Calculated properties

Task: estimate the MACE-MPA-0 (machine-learned potential) result for Fe5Ga in Cmmm.
Answer: lowest zone-centre optic mode frequency (negative when imaginary) 108.5 cm^-1

Q: What does r2SCAN+rVV10 give for γ-MoC in P-6m2?
A: The DOS within ~0.4 eV of EF is 0.212 states/eV per atom.

Q: What does r2SCAN+rVV10 give for the neutral vanadium vacancy in VPd2NiGe2 in P-4m2 (24-atom simulation cell)?
A: The DOS within ~0.4 eV of EF is 0.569 states/eV per atom, the DOS spin polarization near EF is -10.23 %, the total spin moment per cell is 9.881 μB and the largest single-site spin moment (m_max) is 2.143 μB.

Q: What does r2SCAN give for a neutral platinum-on-rhodium antisite defect in RhPtPdSn in Pmmm (32-atom simulation cell)?
A: The average displacement of first-nearest-neighbor atoms away from the defect site is 0.014 Å and the largest atomic shift in the host crystal is 0.028 Å.

Q: What does r2SCAN+SOC give for Ca2PtPd3Si4 in C222?
A: The DOS within ~0.4 eV of EF is 0.409 states/eV per atom.

Task: estimate the PBEsol result for Au substituting for Zn in RbLiZnO2 in C2/m (1 in 6).
Answer: substitution energy 3.76 eV

Task: estimate the PET-OMat-S (machine-learned potential) result for a neutral Ti vacancy in TiNb3C3 in R3m (28-atom cell, from the pure elements).
Answer: defect formation energy 4.57 eV

Q: What does r2SCAN give for a neutral In-on-Pd antisite (next to 6 Au, 2 In and 4 Pd) in Pd6Au5In in Immm (36-atom cell, from the pure elements)?
A: The defect formation energy is -0.37 eV.